Simulation summary

## Al3 As1 P2 [P3m1]
PBEsol results
remark: without LO-TO splitting
highest optical phonon frequency at Γ: 434 cm-1

## Ca2 O4 Ru1 [Cmce]
PBEsol results
maximum first-shell bond length around oxygen: 2.250 Å

## Ni2 Ru3 [P-3m1]
PBE results
V/N: 13.8 A^3/atom

## Fe1 In1 O3 [P63/mmc], +5.4% shear deformation between [0001] and [11-20]
SCAN results
theoretical band gap: 0.00 eV